DFT results

When the Pd-In-Hf-Ga compound Pd6In3HfGa2 (#65) is calculated with DFT-LDA (remark: doubtful: it includes the strain energy of another functional's geometry), the energy of mixing from Pd2InHf and Pd2InGa in the P4/mmm structure is -21.81 meV/atom.